bare silicon (001) surface with a 2×1 reconstruction, gain peak (mostly the Si-H stretch of SiH2 bonded to Cl and Si; the higher in wavenumber of 2 such) in the infrared difference spectrum (after less before, reacting groups only, field normal to the surface, 20 cm-1 line width) of the step SiH3Cl(g) → SiH2Cl* + H* (at the two atoms of one dimer (bare Si and bare Si)), slab model with a cell area of 2.4 nm² / r2SCAN+rVV10 (remark: the product may have lower forms) / harmonic wavenumber 2224 cm-1
α-cristobalite SiO2(101) slab bearing 4.9 single silanols (≡Si-OH) per square nanometer of surface, band of the O-H stretch of hydrogen-bonded OH bonded to Si (the higher in wavenumber of 2 such; one mode per cell) at the reacting site after the step O-SiH3* + H2O → O-SiH2(OH)* + H2 (earlier: SiH3(NiPr2) binds at O-H and loses NiPr2 as HNiPr2), slab model with a cell area of 1.6 nm² / rev-vdW-DF2 (remark: such values missed their lab check in r2SCAN+rVV10; the product may have lower forms) / harmonic wavenumber 3478 cm-1